First-principles data

Crystal	Case	Method	Remark	Minimum energy thermochemically required for the reaction at 0 K [eV]
dissociative electron attachment to gas-phase Al(SH)2 producing Al(SH)⁻ and SH	-	PBE0-D3(BJ)//ωB97X-D3(BJ)	not checked against measurements	1.99
gas-phase DEA reaction C6F12O + e⁻ → CF3CF2C(O)C(CF3)2⁻ + F	parent molecule: perfluoro(2-methyl-3-pentanone)	B2GP-PLYP-D3(BJ)//ωB97X-D3(BJ)	not checked against measurements	0.12
gas-phase electron-impact dissociative ionization BaCl2 + e⁻ → Cl⁺ + BaCl + 2e⁻	-	B2GP-PLYP-D3(BJ)//ωB97X-D3(BJ)	not checked against measurements	17.75
the gas-phase dissociative ionization e⁻ + HfEtCl3 → HfCl3⁺ + C2H5 + 2 e⁻	-	ωB97M-V//ωB97X-D3(BJ)	not checked against measurements	10.97
the gas-phase dissociative ionization e⁻ + RuF(OH) → Ru(OH) + F⁺ + 2 e⁻	-	CCSD(T)//ωB97X-D3(BJ)	not checked against measurements	22.59
gas-phase ion-pair formation e⁻ + ReO(OMe) → Re(OMe)⁺ + O⁻ + e⁻	-	ωB97M-V//ωB97X-D3(BJ)	not checked against measurements	12.87
electron ionization of gaseous AlF3(C2H4) with neutral loss of AlF3 to leave C2H4⁺ and 2 free electrons	-	B2GP-PLYP-D3(BJ)//ωB97X-D3(BJ)	not checked against measurements	10.95
the gas-phase dissociative electron attachment e⁻ + RuCl3(OH) → RuCl3⁻ + OH	-	ωB97M-V//ωB97X-D3(BJ)	not checked against measurements	-1.28